{"compound": "Bi₂PV₃C₆", "system": "isolated sheet", "method": "DFT-LDA", "remark": "doubtful: the cell and its end members may not have kept one structure", "mixing energy relative to isostructural BiVC₂ and PVC₂ sheets [meV atom⁻¹]": -74.37}